compound, case, theory, remark, areal density of contacts from the film's N to the electrode's Mo [per nm²], shortest length of contacts from the film's N to the electrode's Mo [Å], mean length of contacts from the film's N to the electrode's Mo [Å], areal density of contacts from the film's Al to the electrode's Mo [per nm²], shortest length of contacts from the film's Al to the electrode's Mo [Å], mean length of contacts from the film's Al to the electrode's Mo [Å]
(0001)-oriented wurtzite Al0.67Sc0.33N between shorted (110)-oriented molybdenum electrodes, "8 cation planes thick, ordered alloy with zigzag chains of the rarer cation, bcc Mo strained to fit the film, single domain, with 1/3 O added for each outermost cation at its top interface, polarized away from the top interface, at the interface that the polarization points toward", r2SCAN+rVV10, not checked against measurements; an interface reacted, 1.2, 2.63, 2.63, 16.9, 2.74, 2.96